First-principles data

trigonal Pb2CdSe3 in P-3m1, no. 164 was studied in GGA-PBEsol, where its average electron effective mass equals 0.22 m_e.
monoclinic Cd4Se3O in Cm, no. 8 was studied in r²SCAN, where its shear sound speed (polycrystalline) equals 1.450 km s⁻¹ and its Debye temperature (elastic) equals 166.4 K.
Within PET-OMat-S (machine-learned potential), tetragonal ZrMoRu in I4mm, no. 107 is found to have a softest optical mode frequency at q = 0 (negative if unstable) of 119.5 cm-1.
Within r²SCAN, CuPbAsO4 in P-1 is found to have a heat of formation of -1.24 eV atom⁻¹.